Simulation summary

Formula & Symmetry & Case & Method & Remark & Result \\
\hline
Rh2Si & Pnma & jump of one host Si atom into a neighboring Si vacancy, 3.5 Å jump with fractional vector 0.45, -0.5, 0.21 & PBEsol + a wind-force scattering model & the same calculation in r2SCAN missed its lab check; its sign is often wrong in transition metals & K (= Z*$_w$·ρ, j ∥ jump direction, negative along the electron flow) 107 micro-ohm cm \\
tetragonal TaAl$_3$ & I4/mmm, No. 139 & vacancy-mediated Ta self-diffusion jump, D0_22 (tI8) polymorph, migration path of 3.84 Å, initial-to-final site vector (0, -1, 0) in crystal coordinates & r2SCAN + a wind-force scattering model & this method missed its lab check; the scattering model may not suit this case; may be far off, as the crystal has few carriers; another atom leaves its site on the way; its sign is often wrong in transition metals & K (= Z*$_w$·ρ, j ∥ jump direction, negative along the electron flow) -530 micro-ohm cm \\
cubic Ta & Im-3m, No. 229 & hop of a single Sb impurity into an adjacent Ta vacancy, migration path of 2.86 Å, initial-to-final site vector (0.5, 0.5, 0.5) in crystal coordinates & LAK + a wind-force scattering model & the same calculation in r2SCAN missed its lab check; its sign is often wrong in transition metals & K (= Z*$_w$·ρ, j ∥ jump direction, negative along the electron flow) 98 micro-ohm cm \\
hexagonal YAl$_3$ & P6$_3$/mmc, No. 194 & vacancy-mediated Al self-diffusion jump, migration path of 2.78 Å, initial-to-final site vector (0.14, -0.14, 0.5) in crystal coordinates & r2SCAN + a wind-force scattering model & this method missed its lab check; its sign is often wrong in transition metals & K (= Z*$_w$·ρ, j ∥ jump direction, negative along the electron flow) -198 micro-ohm cm; electron-wind coefficient K = Z*$_{wind}$ ρ for current along c (negative for a push along the electron flow) -141 micro-ohm cm; wind-force coefficient K, product of the wind effective valence and the resistivity, with current normal to the c axis (negative = pushed with the electron flow) -315 micro-ohm cm \\